We ran DFT-PBEsol on trigonal CaMg5P4 (P-3m1, no. 164) (remark: without LO-TO splitting) and found that its highest Γ-point phonon frequency is 343 cm^-1.